amorphous SiO2 containing 1.4 free OH per nm², ligand transfer O* + COF2 → O-COF* + F*, which hands F to a top Si atom (originally bonded to 4 O), cell area 1.45 nm²
functional: transition-state theory on ωB97M-V//r²SCAN+rVV10 with a CCSD(T) cluster correction
remark: not checked against measurements; one patch of a glass that a learned potential made; the site is in a strained three-membered ring; the surface is metastable, as it has a lower form
log10 of the rate of crossing the barrier in s⁻¹ (from the gas at 1 Torr, per free site, 150 °C): -13.2
log10 of the rate of crossing the barrier in s⁻¹ (from the gas at 1 Torr, per free site, 250 °C): -10.5
log10 of the rate of crossing the barrier in s⁻¹ (from the gas at 1 Torr, per free site, 350 °C): -8.6
log10 of the rate constant of crossing the barrier in s⁻¹ (from the adsorbed state, 150 °C): -6.2
log10 of the rate constant of crossing the barrier in s⁻¹ (from the adsorbed state, 250 °C): -2.9
log10 of the rate constant of crossing the barrier in s⁻¹ (from the adsorbed state, 350 °C): -0.6